DFT results

PBE predicts that Al3GaO6 [No. 8] (-1% [100] uniaxial strain) has a hole eff. mass (directional harmonic avg.) of 3.550 m₀, a strain energy E_s of 0.604 meV atom⁻¹ and an axial stress under uniaxial loading (tensile positive) of -1.728 GPa.
PBE predicts that Al4As7Ga3 [No. 160] (R3m chemical order, 29% hetero-pairs) has a hole eff. mass (directional harmonic avg.) of 0.147 m₀.
PBE predicts that FeGa3 [No. 136] has a hole eff. mass (directional harmonic avg.) of 1.684 m₀.
r²SCAN gives Mg4O8SnZr [No. 10] (under biaxial strain of +1.5% in the (001) plane) (remark: doubtful) a hole eff. mass (directional harmonic avg.) of 1.525 m₀.
PBEsol predicts that AsAu2Na4Sb [No. 38] (under biaxial strain of +1.5% in the (100) plane) has a hole eff. mass (directional harmonic avg.) of 0.300 m₀.
AM05 gives a sheet of PdPtS2Se2 (ε_biax = +1.6% in plane) a hole eff. mass (directional harmonic avg.) of 1.744 m₀, a strain energy E_s of 5.821 meV atom⁻¹ and an average in-plane stress σ_2D (+ tensile, − compressive) of 2.137 N/m.
PBEsol predicts that Cl5O4Re2 [No. 1] (remark: doubtful) has a hole eff. mass (directional harmonic avg.) of 5.482 m₀.
r²SCAN gives CaO6PbZr2 [No. 121] a hole eff. mass (directional harmonic avg.) of 1.317 m₀.
GFN1-xTB (tight binding) predicts that N8Si5Zr [No. 82] (remark: doubtful) has a hole eff. mass (directional harmonic avg.) of 3.224 m₀.
PBE gives AlLiO6Ti2 [No. 25] (in the LiAlZr2O6 lattice) (remark: doubtful: the cells may differ in a second way, such as a distortion that only some of them made, so their differences needn't come from the stated change) a hole eff. mass (directional harmonic avg.) of 2.090 m₀.
r²SCAN+D3(BJ) predicts that MoSe2Te2W [No. 187] (remark: doubtful) has a hole eff. mass (directional harmonic avg.) of 0.950 m₀.
PBE predicts that Ag3ClBr2 [P-3m1] (remark: doubtful) has a hole eff. mass (directional harmonic avg.) of 0.619 m₀.
PBE predicts that CdO4Sn2Zn [No. 8] (in the ZnSn2GeO4 lattice) (remark: doubtful) has a hole eff. mass (directional harmonic avg.) of 0.571 m₀.
PBE predicts that SrZrO3 [I4/mcm] (on the lattice of BaZrO3) (remark: doubtful) has a hole eff. mass (directional harmonic avg.) of 2.148 m₀.
PBEsol predicts that Cl3I3Rb2Se [No. 160] (at p = 2 GPa) has a hole eff. mass (directional harmonic avg.) of 0.742 m₀.
PBE+D3(BJ) gives Mo3S7SeW [No. 156] (under biaxial strain of +1% in the (0001) plane) a hole eff. mass (directional harmonic avg.) of 0.853 m₀, a strain energy E_s of 3.004 meV atom⁻¹ and a mean in-plane stress σ_∥ (positive = tensile) of 2.687 GPa.
PBE predicts that Hf2O8SiZr [No. 160] (remark: doubtful) has a hole eff. mass (directional harmonic avg.) of 1.421 m₀.
revTPSS predicts that HfO8Si2Sn [No. 156] has a hole eff. mass (directional harmonic avg.) of 2.198 m₀.
PBEsol predicts that Br3Cs2I3Sn [No. 160] (under biaxial strain of +2% in the (11-20) plane) (remark: doubtful) has a hole eff. mass (directional harmonic avg.) of 0.590 m₀.
r²SCAN predicts that anhydrite (CaO4S) (+0.8% [100] uniaxial strain) (remark: doubtful) has a hole eff. mass (directional harmonic avg.) of 3.801 m₀.
r²SCAN+rVV10 predicts that CO6Si2 [No. 21] (remark: doubtful) has a hole eff. mass (directional harmonic avg.) of 2.401 m₀.
PBEsol predicts that MgZnSe2 [R3m] has a hole eff. mass (directional harmonic avg.) of 0.299 m₀, a G_H of 19.87 GPa, a Young's modulus (Voigt–Reuss–Hill average) of 53.19 GPa, an elastic stiffness coefficient c11 of 87.02 GPa and an elastic stiffness coefficient c12 of 40.34 GPa.
r²SCAN gives YGaO3 [R-3c] a hole eff. mass (directional harmonic avg.) of 1.130 m₀.
PBE predicts that Mg3P4Y2 [No. 215] has a hole eff. mass (directional harmonic avg.) of 0.571 m₀.
PBEsol gives AsLu3Se3 [No. 160] a hole eff. mass (directional harmonic avg.) of 0.439 m₀.
PBE predicts that Ba2AgSb [Fm-3m] (-0.5% biaxial strain in the (110) plane) (remark: doubtful: the gap is so narrow that the bands may be inverted) has a hole eff. mass (directional harmonic avg.) of 0.211 m₀.
mBJ predicts that Hf3O8Zr [No. 1] (remark: doubtful) has a hole eff. mass (directional harmonic avg.) of 2.598 m₀.
LDA predicts that Ba2Hf7S16 [No. 148] has a hole eff. mass (directional harmonic avg.) of 1.183 m₀.
PBEsol gives MoO4W [No. 187] (ε_biax = -3% in the (0001) plane, all other strains zero) a hole eff. mass (directional harmonic avg.) of 0.523 m₀.
PBE predicts that CdMgO3Zn [No. 8] has a hole eff. mass (directional harmonic avg.) of 0.562 m₀.
LDA predicts that Mg5S3SeTe [Imm2] (remark: doubtful) has a hole eff. mass (directional harmonic avg.) of 0.610 m₀.
GLLB-SC gives Cd5PbS2Se4 [No. 8] (+0.75% [010] uniaxial strain) (remark: doubtful) a hole eff. mass (directional harmonic avg.) of 1.054 m₀.